Task: estimate the DFT-r2SCAN result for lead on the gallium site in a sheet of ordered In0.75Ga0.25Se0.75S0.25 (1 in 4).
Answer: unit-cell edge length a 3.979 Å, b 6.865 Å, out-of-plane distance between the outermost atoms 5.486 Å, average nearest-neighbor distance at the 4-coordinate dopant site 2.870 Å and ΔA_atom/A_atom 2.230 %

Task: estimate the DFT-r2SCAN result for mercury on the aluminum site in Sc3InAl2N6 (space group Pmmm, orthorhombic) (1 in 8).
Answer: unit-cell edge length a 3.124 Å, b 4.465 Å, lattice parameter c 9.393 Å, average nearest-neighbor distance at the 6-coordinate dopant site 2.400 Å and ΔV/V (per-atom volumes) 2.533 %

Task: estimate the DFT-r2SCAN result for TiCuAl (space group Amm2, orthorhombic).
Answer: unit-cell edge length a 8.066 Å, b 5.056 Å and lattice parameter c 8.534 Å

Q: What does DFT-r2SCAN give for PbHg3Te4 (space group P-43m)?
A: The unit-cell edge length a is 6.762 Å.

Q: What does DFT-HSE06 give for Na3Ba3PBi2 (space group P-62m, hexagonal)?
A: The unit-cell edge length a is 8.447 Å, the lattice parameter c is 5.014 Å, the theoretical density is 4.983 g/cc, the mean NN distance is 3.251 Å and the minimum interatomic distance is 3.177 Å.

Q: What does DFT-r2SCAN give for InGa2AlP4 (space group P3m1)?
A: The unit-cell edge length a is 3.924 Å and the lattice parameter c is 12.98 Å.

Q: What does DFT-r2SCAN give for Hg substituting for In (12-fold site) in LaFeIn5 (space group P4/mmm) (1 in 20) (remark: not the ground state)?
A: The unit-cell edge length a is 4.702 Å, the lattice parameter c is 7.716 Å, the average nearest-neighbor distance at the 12-coordinate dopant site is 3.343 Å and the ΔV/V (per-atom volumes) is -0.130 %.

Q: What does DFT-HSE06 give for Sc substituting for La in rhombohedral LaAlO3 (space group R-3c) (1 in 8)?
A: The unit-cell edge length a is 5.340 Å, the lattice parameter c is 13.07 Å and the ΔV/V (per-atom volumes) is -0.680 %.